Calculated properties

When near-interface Sn_Zn in an a-Al2O3/a-InGaZn4O7 stack (layer: amorphous InGaZn4O7, distance from interface 2: 1.4 Å, bonded atoms: 4 O) is calculated with TASK (remark: one site in one model; the glass itself may hold the carrier; includes a wider rearrangement of the stack; not converged with the cell's size; the same calculation in HSE06 missed its lab check), the E_t − E_v (+2/0), a-InGaZn4O7 is 1.56 eV.

When a Zn vacancy near the a-HfO2/a-InGaZn4O7 heterojunction (depth in a-InGaZn4O7 = 2.2 Å, relative to interface 1) is calculated with HSE (remark: one site in one model; the defect moves or rebonds away from this site; includes a wider rearrangement of the stack; this method missed its lab check), the E_t − E_v (+2/+1), a-InGaZn4O7 is 1.10 eV.